First-principles data

1. tetragonal La₅RhAg₄ (P4/mmm): r²SCAN ε″ (interband, 0.5 eV) 79, ε″ (interband, 0.75 eV) 37, ε″ (interband, 1 eV) 21, ε″ (interband, 1.25 eV) 14, ε″ (interband, 1.5 eV) 13, ε″ (interband, 2 eV) 14
2. NiRh2Cu (P4mm): r²SCAN ε″ (interband, 3 eV) 14, ε″ (interband, 5 eV) 5.0
3. tetragonal Co₈In (I4/mmm): r²SCAN ε″ (interband, 3 eV) 13, ε″ (interband, 5 eV) 4.9
4. monoclinic HfTiNb (C2/m): r²SCAN ε″ (interband, 3 eV) 16, ε″ (interband, 5 eV) 11
5. orthorhombic Mg₂Ni₃Si₂ (Pmma): r²SCAN ε″ (interband, 0.5 eV) 54, ε″ (interband, 0.75 eV) 38, ε″ (interband, 1 eV) 32, ε″ (interband, 1.25 eV) 28, ε″ (interband, 1.5 eV) 32, ε″ (interband, 2 eV) 18
6. Nb4CrRu3 (P4/mmm): r²SCAN ε″ (interband, 3 eV) 26, ε″ (interband, 5 eV) 18
7. tetragonal TaNbCrMn (P4mm): r²SCAN ε″ (interband, 0.5 eV) 24, ε″ (interband, 0.75 eV) 26, ε″ (interband, 1 eV) 23, ε″ (interband, 1.25 eV) 22, ε″ (interband, 1.5 eV) 24, ε″ (interband, 2 eV) 28
8. tetragonal Pd₆CuAs (I4/mmm): r²SCAN ε″ (interband, 3 eV) 12, ε″ (interband, 5 eV) 6.2
9. cubic ScHf₆N₈ (Fm3̄m): r²SCAN ε″ (interband, 3 eV) 1.1, ε″ (interband, 5 eV) 4.8
10. monoclinic SrZn₂Si₂ (P2₁/m): r²SCAN ε″ (interband, 0.5 eV) 43, ε″ (interband, 0.75 eV) 34, ε″ (interband, 1 eV) 22, ε″ (interband, 1.25 eV) 13, ε″ (interband, 1.5 eV) 14, ε″ (interband, 2 eV) 19
11. orthorhombic RhPtGe₂ (Pmc2₁): r²SCAN ε″ (interband, 3 eV) 17, ε″ (interband, 5 eV) 12
12. tetragonal Pd₅GeAs (P4/mmm): r²SCAN ε″ (interband, 3 eV) 12, ε″ (interband, 5 eV) 6.9
13. tetragonal Nd₂Ni₂In (P4/mbm): r²SCAN ε″ (interband, 3 eV) 12, ε″ (interband, 5 eV) 6.6
14. cubic CrAg₇ (Fm3̄m): r²SCAN ε″ (interband, 0.5 eV) 91, ε″ (interband, 0.75 eV) 70, ε″ (interband, 1 eV) 27, ε″ (interband, 1.25 eV) 15, ε″ (interband, 1.5 eV) 12, ε″ (interband, 2 eV) 8.0
15. Ag4Au3 (Immm): r²SCAN ε″ (interband, 3 eV) 5.3, ε″ (interband, 5 eV) 4.4
16. Sc2MgNi3 (P4/mmm): r²SCAN ε″ (interband, 0.5 eV) 50, ε″ (interband, 0.75 eV) 23, ε″ (interband, 1 eV) 16, ε″ (interband, 1.25 eV) 15, ε″ (interband, 1.5 eV) 11, ε″ (interband, 2 eV) 8.5